Computed values

r²SCAN predicts that Ac3 O10 Ru2 (space group C2/m, monoclinic) has a volume per atom of 14.0 Å³ per atom.
r²SCAN gives Au2 In2 Pd3 (space group C2/m, monoclinic) a volume per atom of 17.2 Å³ per atom.
r2SCAN+rVV10 predicts that Ba2 Mn1 S4 (space group I4/mmm, tetragonal) has a volume per atom of 24.6 Å³ per atom.
r2SCAN+rVV10 gives Cl7 S1 Sb3 (space group Cm, monoclinic) a volume per atom of 30.3 Å³ per atom.
r²SCAN gives Au1 La1 Ni1 (space group P2<sub>1</sub>/c, monoclinic) a volume per atom of 20.6 Å³ per atom.
r2SCAN+rVV10 predicts that C<sub>24</sub>H<sub>20</sub>Mn<sub>3</sub>N<sub>10</sub>O<sub>10</sub> (space group P-1, triclinic) has a volume per atom of 10.1 Å³ per atom.
r2SCAN+rVV10 predicts that K2 Np1 S4 (space group I4/mmm, tetragonal) has a volume per atom of 29.1 Å³ per atom.
r²SCAN gives TiTaMo2 (space group P4/mmm) a volume per atom of 16.2 Å³ per atom.